DFT results

Ba2AgAuO4 in C2/m, +2.25% shear strain between [100] and [001]; HSE06 hybrid DFT; theoretical band gap 2.15 eV